Computed values

magnesium monoxide (space group #72)
functional: r2SCAN shifted to the HSE06 gap
threshold energy for direct absorption of 1 per micrometer: 4.90 eV
theoretical excess of the optical onset over the energy gap: 0.07 eV
threshold energy for direct absorption of 10 per micrometer: 5.89 eV
optical absorption coefficient for vertical transitions at a wavelength of 589 nm: 0.00 per μm
limiting efficiency of a 0.5-micrometre-thick solar cell based on the direct absorption spectrum: 0.0 %

LiScSnF6 (space group P312)
functional: DFT (r2SCAN)
electron effective mass m*: 1.30 mₑ

Ti₃NbSn₂ (space group #65)
functional: DFT (r2SCAN)
real part of the dielectric constant at a wavelength of 633 nm: 0.11
dielectric loss factor ε″ at 633 nm wavelength: 23

C₁₀H₁₂N₂O (space group #2)
functional: r2SCAN+rVV10
2p-projected electron count per C site in the occupied bands: 2.9
centroid of the occupied C 2p PDOS (E_VBM = 0): -4.88 eV
1s-projected electron count per H site in the occupied bands: 0.7
centroid of the occupied H 1s PDOS (E_VBM = 0): -5.73 eV
2p-projected electron count per O site in the occupied bands: 4.7
centroid of the occupied O 2p PDOS (E_VBM = 0): -3.33 eV

ScHf2AlC (space group P4/mmm)
functional: DFT (r2SCAN)
absolute value of eQV_zz/h at the hafnium nucleus: 5089 MHz
frequency of the uppermost Hf NQR line: 1087 MHz
main component V_zz of the EFG tensor at Al: 0.03 ×10²¹ V/m²
main component V_zz of the EFG tensor at C: 0.48 ×10²¹ V/m²
(V_xx − V_yy)/V_zz at the C site: 0.00

Cs₂PtPa₃O₁₂ (space group #166)
functional: r2SCAN shifted to the HSE06 gap
static refractive index n(0): 2.73
ε_∞: 7.44
n(589 nm): 1.60
optical anisotropy Δn in the long-wavelength limit: 0.280
optical anisotropy Δn (589 nm): 0.528
threshold energy for direct absorption of 1 per micrometer: 0.87 eV

Zr5Ir6Zn (space group Immm)
functional: DFT (r2SCAN)
ΔH_f: -0.83 eV atom⁻¹

zinc fluosilicate (space group #163)
functional: DFT (r2SCAN)
electron effective mass m*: 0.58 mₑ

AuSbTeO₆ (space group #163)
functional: DFT (r2SCAN)
imaginary part of the interband dielectric function at 3 eV: 0.59
imaginary part of the interband dielectric function at 5 eV: 1.4

K₂Pa₂Te₅ (space group #64)
functional: r2SCAN+rVV10
valence band effective density of states N_v at room temperature: 1.2e+20 per cm³
energy offset ΔE to the next same-spin valence band: 0.01 eV
E_VBM − E_VBM(opposite spin): 0.50 eV

La2Pt6AlSi (space group Pmmn)
functional: DFT (r2SCAN)
average Bader charge of La: 1.76 e
average Bader charge of Pt: -1.12 e
average Bader charge of Al: 2.01 e
average Bader charge of Si: 1.22 e

K3CaCr2O8H (space group C2/m)
functional: r2SCAN+U
energy above hull (E_hull): 67 meV per atom
mass per unit volume: 2.84 g/cm³